Computed values

## pseudocubic Si3P4 in P-43m, cubic, vacant P site, at the allowed chemical potentials that minimize its formation energy
r2SCAN with HSE06 band edges results
formation energy with Fermi level in mid gap: 2.50 eV

## KNaSmTaO5 in P4/nmm, tetragonal, Ba incorporated on the K sublattice, at the allowed chemical potentials that minimize its formation energy
r2SCAN with HSE06 band edges results
remark: further charges may be stable
formation energy with Fermi level in mid gap: -0.46 eV